Computed values

Crystal	System	Theory	Remark	Result
a free-standing (100) film of 6 cation layers cut from non-polar orthorhombic (Pbcn) HfO2	indexed on a 4.9 × 5.7 × 5.2 Å cell, at +3% biaxial strain, bare	one-shot HSE06 on r2SCAN+rVV10 orbitals and geometries	not checked against measurements	surface formation energy (mean of both faces, relative to the equally strained crystal) 1.66 J/m2; energy above the unstrained bulk P21/c phase 642.5 meV per cation; energy of the bulk counterpart under the same strain above the strain-free bulk P21/c phase 99.0 meV per cation
M-phase (P21/c) ZrO2 (100) film with 6 layers of metal ions and vacuum on both sides	2 N substituted for 3 O, 1× per 28 Å² surface cell on each side	HSE06 on r2SCAN+rVV10 geometries	not checked against measurements	surface formation energy (mean of both faces, relative to the crystal and free NH3 and H2O at 0 K) 4.24 J/m2; relative energy ΔE with the bulk m-phase (P21/c) and isolated NH3 and H2O at 0 K as reference states 1221.1 meV per cation; energy of the substituted film plus released H2O minus that of the bare film plus consumed NH3, per 3 O replaced by 2 N 4.519 eV; absolute vacuum-level difference between the two surfaces 0.00 eV; shift in bulk-based ionization potential from the bare-slab value (averaged over both surfaces) -2.01 eV
a free-standing (-111) film of 10 cation layers cut from monoclinic (P21/c) Hf0.5Zr0.5O2	Hf and Zr in alternate planes, bare	r2SCAN on r2SCAN+rVV10 geometries	not checked against measurements	surface formation energy (mean of both faces) 1.19 J/m2; energy with respect to the bulk monoclinic (P21/c) phase 163.7 meV per cation; absolute vacuum-level difference between the two surfaces 0.05 eV